1. t-HfO2 (space group P42/nmc) co-doped with 3.12% La and 3.12% Y on cation sites plus 1.56% compensating V_O per O site, zero pressure, one Hf30LaYO63 SQS: r2SCAN+rVV10 (remark: this method missed its lab check; the tetragonal cell is distorted, and is tetragonal only on average) relative energy (polar Pca2_1 phase = 0) 22.1 meV per formula unit
2. antipolar orthorhombic (Pbca) HfO2 with Y on 12.5% of the cation sites and compensating vacancies on 3.12% of the O sites, with the dopants clustered on neighbouring sites, supercell of Hf28Y4O62, σ_ij = 0 for all components: HSE06 on r2SCAN+rVV10 geometries (remark: not checked against measurements) relative energy (polar Pca2_1 phase = 0) -12.0 meV per formula unit
3. HfO2:La,Si (P21/c monoclinic), La on 12.5% and Si on 6.25% of cation sites, compensating vacancies on 3.12% of O sites, zero pressure, one Hf26La4Si2O62 SQS: r2SCAN (remark: not checked against measurements; a more distorted form of the stress-free monoclinic phase is lower) relative energy (polar Pca2_1 phase = 0) 8.1 meV per formula unit
4. centrosymmetric orthorhombic (Pbcn) HfO2 with La dopants on 3.12% and V dopants on 3.12% of the metal sites, zero pressure, one Hf30LaVO64 SQS: r2SCAN+rVV10 (remark: not checked against measurements) relative energy (polar Pca2_1 phase = 0) 44.1 meV per formula unit
5. ZrO2:V,N (P21/c monoclinic) with 12.5% cation-site V and 6.25% anion-site N, zero pressure, one Zr28V4O60N4 SQS: HSE06 on r2SCAN+rVV10 geometries (remark: not checked against measurements; the polar phase is strongly distorted; a more distorted form of the stress-free polar phase is lower) relative energy (polar Pca2_1 phase = 0) -45.8 meV per formula unit
6. HfO2 + 12.5 at.% Sc + 6.25 at.% Mo (cation basis), orthorhombic Pbca, antipolar, zero pressure, one Hf26Sc4Mo2O64 SQS: PBEsol (remark: not checked against measurements) relative energy (polar Pca2_1 phase = 0) -7.1 meV per formula unit
7. orthorhombic antipolar Hf0.25Zr0.75O2 (space group No. 61, Pbca) containing yttrium on 6.25% of its cation sites and charge-balancing oxygen vacancies on 1.56% of its O sites, zero pressure, one Zr23Hf7Y2O63 SQS: r2SCAN+rVV10 (remark: not checked against measurements) relative energy (polar Pca2_1 phase = 0) -11.0 meV per formula unit
8. K-doped monoclinic Hf0.5Zr0.5O2 (P21/c) with K on 6.25% of cation sites and charge-compensating vacancies on 4.69% of O sites, zero pressure, one Hf15Zr15K2O61 SQS: r2SCAN+rVV10 (remark: not checked against measurements; a more distorted form of the stress-free polar phase is lower) relative energy (polar Pca2_1 phase = 0) -26.2 meV per formula unit
9. antipolar orthorhombic (Pbca) ZrO2 with Mg on 3.12% of the cation sites and Mo on 3.12% of the cation sites, stress-free, one quasi-random Zr30MgMoO64 cell: PBEsol (remark: not checked against measurements) relative energy (polar Pca2_1 phase = 0) -11.0 meV per formula unit
10. (Ga, V) co-doped monoclinic HfO2 (P21/c) with 9.38% Ga and 9.38% V on the cation sites, zero pressure, one Hf26Ga3V3O64 SQS: LDA (remark: not checked against measurements) relative energy (polar Pca2_1 phase = 0) -39.1 meV per formula unit
11. HfO2:La,H (P21/c monoclinic) with 6.25% cation-site La and 3.12% anion-site H, zero pressure, one Hf30La2O62H2 SQS: PBEsol (remark: not checked against measurements) relative energy (polar Pca2_1 phase = 0) -30.8 meV per formula unit
12. orthorhombic Pbcn (No. 60) HfO2 with Ca on 3.12% of the cation sublattice, compensating vacancies on 1.56% of the O sublattice and uncompensated vacancies on another 3.12% of the O sublattice, zero pressure, one Hf31CaO61 SQS: PBEsol (remark: not checked against measurements) relative energy (polar Pca2_1 phase = 0) 99.7 meV per formula unit
13. antipolar orthorhombic (Pbca) ZrO2 with La on 6.25% of the cation sites, compensating vacancies on 1.56% of the O sites and uncompensated vacancies on 3.12% of the O sites, stress-free, one quasi-random Zr30La2O61 cell: r2SCAN+rVV10 (remark: not checked against measurements) relative energy (polar Pca2_1 phase = 0) -10.7 meV per formula unit
14. Eu-doped tetragonal (P42/nmc) HfO2 with Eu on 18.8% of cation sites and compensating vacancies on 4.69% of O sites, zero pressure, one Hf26Eu6O61 SQS: LDA (remark: the same calculation in r2SCAN+rVV10 missed its lab check; the polar phase is strongly distorted; a more distorted form of the stress-free polar phase is lower; the tetragonal cell is distorted, and is tetragonal only on average; nearer to cubic than to tetragonal) relative energy (polar Pca2_1 phase = 0) -106.2 meV per formula unit
15. Gd,F-codoped t-HfO2 (P42/nmc) with 6.25% Gd on the cation sublattice and 3.12% F on the anion sublattice, zero pressure, one Hf30Gd2O62F2 SQS: PBEsol (remark: the same calculation in r2SCAN+rVV10 missed its lab check) relative energy (polar Pca2_1 phase = 0) 62.3 meV per formula unit
16. non-polar orthorhombic (Pbcn) Hf0.5Zr0.5O2 with Sc on 3.12% of the cation sites and H on 1.56% of the anion sites, stress-free, one quasi-random Zr16Hf15ScO63H cell: r2SCAN (remark: not checked against measurements) relative energy (polar Pca2_1 phase = 0) 54.5 meV per formula unit
17. antipolar orthorhombic (Pbca) Hf0.5Zr0.5O2 with Al on 6.25% of the cation sites, Gd on 6.25% of the cation sites and compensating vacancies on 3.12% of the O sites, stress-free, one quasi-random Hf14Zr14Al2Gd2O62 cell: HSE06 on r2SCAN+rVV10 geometries (remark: not checked against measurements) relative energy (polar Pca2_1 phase = 0) -10.5 meV per formula unit
18. ZrO2 + 3.12 at.% Sr + 6.25 at.% Ta (cation basis), orthorhombic Pbca, antipolar, zero pressure, one Zr29Ta2SrO64 SQS: r2SCAN+rVV10 (remark: not checked against measurements) relative energy (polar Pca2_1 phase = 0) -14.7 meV per formula unit
19. antipolar orthorhombic (Pbca) ZrO2 with Al on 12.5% of the cation sites and compensating vacancies on 3.12% of the O sites, with the dopants filling adjacent cation planes in turn, normal to the polar phase's a axis, supercell of Zr28Al4O62, σ_ij = 0 for all components: PBEsol (remark: not checked against measurements; the polar phase is strongly distorted) relative energy (polar Pca2_1 phase = 0) 9.7 meV per formula unit
20. Eu-doped monoclinic Hf0.5Zr0.5O2 (P21/c) with Eu on 6.25% of cation sites and charge-compensating vacancies on 1.56% of O sites, zero pressure, one Hf15Zr15Eu2O63 SQS: HSE06 on r2SCAN+rVV10 geometries (remark: not checked against measurements) relative energy (polar Pca2_1 phase = 0) -50.1 meV per formula unit
21. ZrO2 + 6.25 at.% Sr + 6.25 at.% W (cation basis), orthorhombic Pbca, antipolar, zero pressure, one Zr28Sr2W2O64 SQS: r2SCAN+rVV10 (remark: not checked against measurements) relative energy (polar Pca2_1 phase = 0) -13.0 meV per formula unit
22. ZrO2 + 6.25 at.% Ca + 6.25 at.% Mo (cation basis), orthorhombic Pbca, antipolar, zero pressure, one Zr28Ca2Mo2O64 SQS: r2SCAN+rVV10 (remark: not checked against measurements) relative energy (polar Pca2_1 phase = 0) -10.2 meV per formula unit
23. t-HfO2 (space group P42/nmc) co-doped with 6.25% Y and 6.25% Gd on cation sites plus 3.12% compensating V_O per O site, zero pressure, one Hf28Y2Gd2O62 SQS: r2SCAN+rVV10 (remark: this method missed its lab check; the tetragonal cell is distorted, and is tetragonal only on average) relative energy (polar Pca2_1 phase = 0) -15.2 meV per formula unit
24. Hf0.5Zr0.5O2:La,Ce (antipolar Pbca, La = 6.25% of cations, Ce = 3.12% of cations, compensating V_O = 1.56% of O sites), zero pressure, one Zr15Hf14La2CeO63 SQS: PBEsol (remark: not checked against measurements) relative energy (polar Pca2_1 phase = 0) -4.8 meV per formula unit
25. La,F-codoped t-Hf0.5Zr0.5O2 (P42/nmc) with 3.12% La on the cation sublattice and 1.56% F on the anion sublattice, zero pressure, one Zr16Hf15LaO63F SQS: LDA (remark: the same calculation in r2SCAN+rVV10 missed its lab check) relative energy (polar Pca2_1 phase = 0) 35.0 meV per formula unit
26. (Sc, P) co-doped monoclinic HfO2 (P21/c) with 6.25% Sc and 6.25% P on the cation sites, zero pressure, one Hf28Sc2P2O64 SQS: PBEsol (remark: not checked against measurements) relative energy (polar Pca2_1 phase = 0) -68.9 meV per formula unit
27. tetragonal (P42/nmc) HfO2 with Al on 6.25% of the cation sites and H on 3.12% of the anion sites, stress-free, one quasi-random Hf30Al2O62H2 cell: r2SCAN+rVV10 (remark: this method missed its lab check) relative energy (polar Pca2_1 phase = 0) 45.5 meV per formula unit
28. (Ca, W) co-doped monoclinic Hf0.5Zr0.5O2 (P21/c) with 3.12% Ca and 3.12% W on the cation sites, zero pressure, one Hf15Zr15CaWO64 SQS: LDA (remark: not checked against measurements) relative energy (polar Pca2_1 phase = 0) -39.0 meV per formula unit
29. (Sr, W) co-doped monoclinic HfO2 (P21/c) with 6.25% Sr and 6.25% W on the cation sites, zero pressure, one Hf28Sr2W2O64 SQS: r2SCAN+rVV10 (remark: not checked against measurements) relative energy (polar Pca2_1 phase = 0) -23.9 meV per formula unit
30. (La, W) co-doped monoclinic Hf0.5Zr0.5O2 (P21/c) with 6.25% La and 3.12% W on the cation sites, zero pressure, one Zr15Hf14La2WO64 SQS: r2SCAN+rVV10 (remark: not checked against measurements) relative energy (polar Pca2_1 phase = 0) -17.4 meV per formula unit
31. t-phase ZrO2 (space group P42/nmc) with 6.25 cation% Ge and 6.25 cation% Ti, zero pressure, one Zr28Ge2Ti2O64 SQS: r2SCAN (remark: the same calculation in r2SCAN+rVV10 missed its lab check; the polar phase is strongly distorted) relative energy (polar Pca2_1 phase = 0) -12.6 meV per formula unit
32. orthorhombic antipolar Hf0.25Zr0.75O2 (space group No. 61, Pbca) containing gadolinium on 12.5% of its cation sites and charge-balancing oxygen vacancies on 3.12% of its O sites, zero pressure, one Zr21Hf7Gd4O62 SQS: r2SCAN (remark: not checked against measurements; the polar phase is strongly distorted; a more distorted form of the stress-free polar phase is lower) relative energy (polar Pca2_1 phase = 0) -22.0 meV per formula unit